Task: estimate the LAK on r2SCAN geometries result for hexagonal SiC (4H, P6₃mc) containing 3.8×10²⁰ Sb atoms/cm³ in place of 0.781% of the Si atoms (periodically repeated neutral dopants, h site coordinated by 4 C, r2SCAN lattice constants of the pristine host, site symmetry 3m, no SOC) (remark: not checked against measurements; another form is close in energy, and other methods may prefer it).
Answer: Fermi level position above the conduction band edge of the undoped host in the rigid-band approximation (RBA) at the same electron count 0.207 eV and rigid-band density of states at the Fermi level of the undoped host at the same electron concentration 4e+21 per eV per cm³

Q: What does PBEsol on r2SCAN+rVV10 geometries give for a substrate-free HfO2 film with a thickness of 8 cation layers, cut parallel to the (011) plane of the polar Pca21 crystal (polarization along c, fluorine substituted for oxygen 2:1 on both surfaces, 1 O replaced per surface per 37 Å² cell) (remark: not checked against measurements; it may have no barrier to the lower form; only metastable)?
A: The E_vac(P+ face) − E_vac(P− face) is -1.18 eV.

Task: estimate the r2SCAN on HSE06 geometries result for Au on Si's site next to interstitial F in diamond cubic Si (Fd-3m) (charge 0, spin 1, about Cs symmetry, nucleus: Si with 4 Si at 2.35 to 2.37 Å, 3.83 Å from the atom with the most spin, mean of 2 alike) (remark: the ground state is unsure; the isotropic part lacks core polarization).
Answer: ²⁹Si isotropic hyperfine coupling constant -12.1 MHz and anisotropic HF interaction constant b for ²⁹Si (defined by A∥ = a + 2b) -0.27 MHz

Q: What does HSE06 on r2SCAN+rVV10 geometries give for a 5-layer stack of WS2 in AbA BcB AbA BaB CbC stacking (sites lettered from the bottom, anions in capitals) (remark: not checked against measurements)?
A: The calculated band gap is 1.67 eV.